First-principles data

DFT (r2SCAN) predicts that Mn substituting for Co at the coincidence interface of Si-terminated CoSi<sub>2</sub>(111) with Ru(0001) (solute at the most open Co position (substitutional), 0.86 nm² per solute, 7:13 matched surface cells, 5.2° in-plane twist, 2% and 2% strain on Ru) (remark: not checked against measurements; an idealized interface, with no sites tried inside the Ru) has an E<sub>seg</sub> relative to a substitutional site in bulk CoSi<sub>2</sub> (negative if bound) of -1.07 eV.
DFT (r2SCAN) gives the Zn<sub>Ga</sub>–As<sub>Ga</sub> center in zinc-blende gallium monoarsenide (space group F-43m) (in the q = -1 charge state) (remark: such values missed their lab check; one k-point can split like atoms by about 0.3 eV) an initial-state shift in As 3d core-electron binding energy (ΔCEBE) from its perfect-crystal value, for a single atom 1.4 Å from the defect center of -0.17 eV, an initial-state shift in As 3d core-electron binding energy (ΔCEBE) from its perfect-crystal value, for a single atom 2.0 Å from the defect center of 0.64 eV, an initial-state As 3d core-level binding energy shift relative to the pristine crystal, averaged over 2 atoms at 3.2 Å from the defect center (lower value of 2 inequivalent site types at that distance) of -0.51 eV, an arsenic 3d initial-state chemical shift in binding energy, referenced to the perfect lattice and averaged over the 2 atoms in the higher-valued of 2 distinct sets lying 3.2 Å from the centre of the defect of -0.20 eV, an initial-state shift in As 3d core-electron binding energy (ΔCEBE) from its perfect-crystal value, for a single atom 4.3 Å from the defect center of -0.49 eV and an initial-state shift in As 3d core-electron binding energy (ΔCEBE) from its perfect-crystal value, for a single atom 4.4 Å from the defect center of -0.15 eV.
DFT (r2SCAN) gives an O atom (of a hydroxyl; neighbours Ga at 1.93 Å (which has 5 O), Zn at 2.08 Å (5 O), Zn at 2.16 Å (5 O); H at 0.973 Å; 0.97 Å from the defect) at interstitial H (charge +1; as a hydroxyl; nearest metals Zn at 2.4 Å, Ga at 2.4 Å, Ga at 2.5 Å, Zn at 2.6 Å and Ga at 2.7 Å) in amorphous oxide of Ga and Zn in the atomic ratio 2:1 (remark: such values missed their lab check; a learned potential made the glass) an oxygen-17 quadrupolar coupling C_Q of -5.17 MHz and a quadrupole asymmetry parameter η of 0.85.
DFT (r2SCAN) gives Li on Ga's site in beta-Ga2O3 (space group C2/m) (charge -2, at a 6-fold site of Ga, Cs symmetry, atom: the defect's Li, with 6 O as neighbours) a largest wavenumber from the one-atom partial Hessian (rest of the lattice frozen) of 432 cm⁻¹, an Einstein wavenumber along the intermediate principal axis (all other atoms fixed) of 401 cm⁻¹ and a ν̃_E (softest axis, all other atoms fixed) of 334 cm⁻¹.
HISS gives the Al<sub>Si</sub>–Al<sub>Si</sub> center in diamond cubic elemental silicon (space group Fd-3m) (spin-polarized, total moment 0 μB at charge state 0 and 1 μB at charge state -1) (remark: such values missed their lab check) a vertical optical emission energy, conduction band to defect, charge 0 before capture of 0.38 eV, a Franck-Condon photoionization energy for electron release from charge -1 of 1.09 eV, a vertical emission energy for recombination of a valence band hole with the defect in charge state -1 of 0.33 eV and a vertical excitation energy from the VBM to the defect level, initial charge state 0 of 1.04 eV.
DFT (PBEsol) predicts that the band of the O-H stretch of OH bonded to two Hf (the higher in wavenumber of 2 such; one mode per cell) at the reacting site after the step O-H* + O-MoO2Cl* → (O)2MoO2* + HCl (earlier: MoO2Cl2 binds at O-H and loses Cl as HCl) on hydroxylated (001) surface of monoclinic HfO<sub>2</sub> with 7.6 bridging OH groups per nm² (simulation cell of 1.1 nm²) (remark: not checked against measurements; the product may have lower forms; rough, from few k-points) has an infrared band strength per cell, summed over the two in-plane axes of 75 km/mol.
LAK on r2SCAN geometries predicts that a Zn atom (bonded to 4 O; 3.51 Å from the defect) at an O vacancy with one H 2.4 Å away (charge -1; as H on metal; the missing O was bonded to 2 In and 2 Zn; the metals nearest to the vacant site are In at 1.8 Å, Zn at 2.2 Å, In at 2.4 Å, Zn at 2.4 Å and Zn at 3.5 Å) in amorphous oxide of In and Zn in the atomic ratio 1:2 (remark: such values missed their lab check; a learned potential made the glass; it may ionize in a larger cell; metals trap two of the electrons, and in HSE06 such forms are almost never as stable as charge +1) has a ⁶⁷Zn quadrupole coupling constant (C_Q) of -15.8 MHz.
DD-r2SCAN gives the Mg<sub>Si</sub>–Hf<sub>Si</sub> center in quartz (silicon(IV) oxide) (space group P3<sub>2</sub>21) (charge-state-specific ground-state geometry) (remark: the supercell may bias an open shell's anisotropy; depends on the cell's size; not checked against measurements) a min eig(P<sub>ij</sub>), elastic dipole tensor, q = -1, E<sub>F</sub> − E<sub>VBM</sub> = 0 (positive for expansion) of -10.1 eV, a P<sub>2</sub> (principal elastic dipole components ordered P<sub>1</sub> ≤ P<sub>2</sub> ≤ P<sub>3</sub>, positive = expansive), q = -1, E<sub>F</sub> = E<sub>VBM</sub> of 8.0 eV and a largest principal elastic dipole component, q = -1, Fermi level referenced to and set at the VBM (positive sign for lattice dilation) of 21.5 eV.
DFT (r2SCAN) predicts that an In atom (neighbours O at 2.09, 2.15, 2.19, 2.19 and 2.30 Å; H at 1.83 Å; nearest metal Ga at 3.00 Å; 1.83 Å from the defect) at an O vacancy holding two H (charge 0; as two H on metals; the missing O was bonded to 1 In, 1 Ga and 2 Zn; nearest metals Zn at 1.9 Å, Zn at 2.0 Å, In at 2.2 Å, Ga at 2.3 Å and Ga at 3.6 Å) in amorphous In-Ga-Zn oxide (In:Ga:Zn = 1:4:1) (remark: not checked against measurements; a learned potential made the glass; includes a lasting rearrangement of the glass; with the core hole its sign may differ) has an initial-state In 1s binding energy relative to the average for indium in the defect-free film of 0.11 eV and an initial-state In 1s core-level binding energy shift relative to the same atom in the defect-free structure of -0.19 eV.
HSE06 on r2SCAN geometries predicts that an In atom (bonded to 5 O and 2 H; to 6 O without the defect; 1.86 Å from the defect) at an O vacancy holding two H (charge 0; as two H on metals; the missing O was bonded to 3 In and 1 Ga; nearest metals In at 2.1 Å, Ga at 2.2 Å, In at 2.3 Å, In at 2.4 Å and In at 3.3 Å) in amorphous oxide of In and Ga in the atomic ratio 3:1 (remark: such values missed their lab check, which had only other elements; a learned potential made the glass; the sign means little, as η is near 1) has a ¹¹⁵In C_Q of 111 MHz.
DFT (r2SCAN) gives the V<sub>C</sub>–Ge<sub>Si</sub> center in 4H-carborundum (4H host, defect charge 0, C site (C–Si 4 × 1.89 Å) and Si site (Si–C 4 × 1.89–1.90 Å)) (remark: such values missed their lab check; the frozen core may make Si's shifts 10 to 20% too large) an initial-state shift in Si 2p core-electron binding energy (ΔCEBE) from its perfect-crystal value, for a single atom 2.2 Å from the defect center of 0.32 eV, a Si 2p ΔBE (initial state, defective minus perfect crystal, 2-atom average at 2.4 Å from the defect center) of 0.15 eV, a Si 2p ΔBE (initial state, defective minus perfect crystal, 4-atom average at 3.2 Å from the defect center) of -0.09 eV, a Si 2p ΔBE (initial state, defective minus perfect crystal, 2-atom average at 4.9 Å from the defect center) of 0.20 eV and an initial-state shift in Si 2p core-electron binding energy (ΔCEBE) from its perfect-crystal value, for a single atom 5.2 Å from the defect center of 0.21 eV.
PBEsol ΔSCF on r2SCAN geometries predicts that an O atom (bonded to 2 W at 2.05 to 2.18 Å and 2 Hf at 2.14 to 2.21 Å; 3.9 Å from the defect's centre; 1.6 Å into the orthorhombic Hf0.5Zr0.5O2 from the electrode's outer plane that the polarization points towards) at F on O's site (2.1 Å into the orthorhombic Hf0.5Zr0.5O2 from the electrode's outer plane that the polarization points towards) in a stack of orthorhombic Hf<sub>0.5</sub>Zr<sub>0.5</sub>O<sub>2</sub> capacitor with W(001) electrodes (remark: atoms' shifts narrowly missed their lab check; one small model of the interface) has a ΔBE (O 1s, same atom, with defect minus without) of 0.08 eV, an initial-state component of the O 1s CLS vs. the same atom in the defect-free cell of 0.05 eV and a final-state contribution to the O 1s core-level shift relative to the same atom without the defect of 0.03 eV.